YSc7N8 [R-3m] | DFT-r2SCAN | E_f -2.17 eV per atom
IrFeV4Ta2 [Pm] | DFT-PBEsol | E_f -0.29 eV per atom
HgAgLiSiS4 [Pc] | DFT-r2SCAN (remark: doubtful: it includes the strain energy of another functional's geometry) | E_f -0.71 eV per atom
Ni3Pt2B2 [C2/m] | MACE-MPA-0 (machine-learned potential) | E_f -0.24 eV per atom
C16Co2F24S8 [P-1] | r2SCAN+rVV10 | E_f -1.14 eV per atom
Cu2Mg2Ba3As4 [P-3m1] | DFT-HSE06 | E_f -1.01 eV per atom
Au5W [P-62m] | DFT-r2SCAN (remark: doubtful: it includes the strain energy of another functional's geometry) | E_f 0.33 eV per atom
NbZrSc6 [Pmm2] | DFT-r2SCAN | E_f 0.04 eV per atom
TaCoNi2 [Amm2] | MS-B86bl (remark: doubtful: it includes the strain energy of another functional's geometry) | E_f -0.32 eV per atom
CdSnBr6 [P-3] | MACE-MPA-0 (machine-learned potential) | E_f -0.85 eV per atom
Hg4ZnSe2Te3 [C2/m] | DFT-r2SCAN (remark: doubtful: it includes the strain energy of another functional's geometry) | E_f -0.11 eV per atom
MoWNbTa [Imm2] | LAK (remark: doubtful: it includes the strain energy of another functional's geometry) | E_f -0.06 eV per atom
SnTi2S6 [P-3m1] | DFT-r2SCAN (remark: doubtful: it includes the strain energy of another functional's geometry) | E_f -1.15 eV per atom
AlRu2Ti [P4/mmm] | DFT-r2SCAN | E_f -0.83 eV per atom
MoPt2S6 [C2/m] | DFT-HSE06 (remark: doubtful: it includes the strain energy of another functional's geometry) | E_f -0.41 eV per atom
ZrTiPd2Si4 [Pm] | DFT-PBEsol | E_f -0.59 eV per atom
ZnPt4Ta2Mg [R-3m] | optB88-vdW | E_f -0.58 eV per atom
Hg2PbZn3S6 [P1] | DFT-r2SCAN | E_f -0.62 eV per atom
Cs5AuCl4 [C2/m] | PET-OMAD-S+D3(BJ) (machine-learned potential) | E_f -1.70 eV per atom
Al2Ga2BAs5 [P1], P1 atomic arrangement with 53% mixed pairs | DFT-PBEsol (remark: doubtful: it relaxed to a cell whose proportions differ from the given one's by over 8%) | E_f -0.21 eV per atom
Nb2WReS8 [Pm] | r2SCAN+rVV10 | E_f -1.11 eV per atom
C4H9Sb7 [P21/m] | SevenNet-0 (machine-learned potential) (remark: doubtful: it includes the strain energy of another functional's geometry) | E_f 0.23 eV per atom
Al3Co4Si [R3] | DFT (LDA) (remark: doubtful: it includes the strain energy of another functional's geometry) | E_f -0.59 eV per atom
Sr4TeSe3 [I4/mmm] | DFT-PBEsol | E_f -1.96 eV per atom
CuKPb2S2F2 [P-4m2] | DFT-HSE06 (remark: doubtful: it includes the strain energy of another functional's geometry) | E_f -1.03 eV per atom
Ga2Au2Ce [I4/mmm] | DFT (LDA) | E_f -0.58 eV per atom
Bi4InSe7 [P-3m1] | DFT (LDA) (remark: doubtful: it includes the strain energy of another functional's geometry) | E_f -0.36 eV per atom
Pt13Pd2 [P-1] | BEEF-vdW (remark: doubtful: it includes the strain energy of another functional's geometry) | E_f 0.01 eV per atom
CdZn5Ga4 [R-3m] | DFT-HSE06 (remark: doubtful: it includes the strain energy of another functional's geometry) | E_f 0.05 eV per atom
HgPb3Se4 [P4/mmm] | DFT-r2SCAN | E_f -0.51 eV per atom
CoRhNi4Zn2C2 [I4/mmm] | DFT-HSE06 | E_f -0.04 eV per atom
Ga2Te5 [Cmc2_1] | rev-vdW-DF2 | E_f -0.21 eV per atom